First-principles data

ωB97X-D3(BJ) gives the addition channel of the gas-phase VOCl3 + NH3 reaction leading to V(NH2)(OH)Cl3 a Hirshfeld atomic charge on vanadium in reactant 1 of 0.45 e, a d(H–N) of the reacting bond in the second reactant of 1.01 angstrom and a Mayer bond order of the second reactant's reacting hydrogen–nitrogen bond of 1.00.
LAK on r2SCAN geometries gives an O atom (bonded to 1 Ga and 2 Zn; 2.78 Å from the defect) at interstitial H (charge +1; as a hydroxyl; nearest metals Zn at 2.5 Å, Zn at 2.7 Å, In at 2.7 Å, Zn at 2.7 Å and Ga at 2.8 Å) in amorphous oxide with a metal composition of In:Ga:Zn = 1:3:6 (remark: such values missed their lab check; a learned potential made the glass; includes a lasting rearrangement of the glass) a ¹⁷O quadrupolar coupling constant C_Q of 5.92 MHz.